When Cs replacing Ba (site 1 of 2) in orthorhombic BaTiO3 in No. 20 (1 out of 6) is calculated with DFT-HSE06 (remark: doubtful: it includes the strain energy of another functional's geometry), the substitutional energy is 5.74 eV. When Se replacing S (next to 2 Cd and 2 Mg) in tetragonal MgCd3S4 in No. 115 (1 out of 16) is calculated with r2SCAN+D4 (remark: doubtful: it includes the strain energy of another functional's geometry), the substitutional energy is 0.36 eV.